DFT results

| formula | symmetry | theory | polaronic hole mass [m_0] |
|---|---|---|---|
| MgCdGe2P4 | I-4 | r2SCAN meta-GGA | 0.45 |